We ran r²SCAN on ZrCo₄Sn [F-43m] (elements: metals) and found that its lowest formation energy of an AB + BA antisite defect pair is 1.14 eV.
We ran r²SCAN+rVV10 on MoTeSe [P63mc] (elements: metals) and found that its lowest formation energy of an AB + BA antisite defect pair is 6.61 eV.
When Hf₃AsN₃ [C2/m] (elements: metals) is calculated with r²SCAN (remark: another defect is cheaper), the lowest formation energy of an AB + BA antisite defect pair is 8.93 eV.
We ran r²SCAN on Zr2AlN [P63/mmc] and found that its lowest formation energy of an AB + BA antisite defect pair is 2.92 eV.
We ran r²SCAN on ScNi₃ [Cmcm] (elements: metals) and found that its lowest formation energy of an AB + BA antisite defect pair is 0.05 eV.
We ran r²SCAN on ThCoH₂ [Cmcm] (elements: metals) (remark: another defect is cheaper) and found that its lowest formation energy of an AB + BA antisite defect pair is 7.04 eV.
When fluorite-type PtAl2 [Fm-3m] (elements: metals) is calculated with r²SCAN, the lowest formation energy of an AB + BA antisite defect pair is 3.32 eV.
We ran r²SCAN on TiFeSi₂ [Pbam] (elements: metals) and found that its lowest formation energy of an AB + BA antisite defect pair is 1.62 eV.